First-principles data

[r2SCAN+rVV10] monoclinic (P21/c) ZrO2 with Ce on 12.5% of the cation sites, clamped to the polar phase's (111) plane at +2% biaxial strain, in its own lowest orientation, one quasi-random Zr28Ce4O64 cell: mean in-plane stress (positive if tensile) = -1.1 GPa
[r2SCAN+rVV10] tetragonal (P42/nmc) Hf0.5Zr0.5O2 with Er on 6.25% of the cation sites and compensating vacancies on 1.56% of the O sites, clamped to the polar phase's (111) plane at 0% biaxial strain, in its own lowest orientation, one quasi-random Hf15Zr15Er2O63 cell: mean in-plane stress (positive if tensile) = 0.2 GPa